DFT-PBEsol predicts that Cr$_{4}$Al$_{11}$ (P$\bar{1}$, No. 2) has a net spin moment of 0.25 μ_B/atom. DFT-PBEsol gives SrAg$_{2}$Ga$_{3}$ (P6/mmm, No. 191) a lowest zone-center optical phonon frequency (negative if imaginary) of 46.20 cm⁻¹.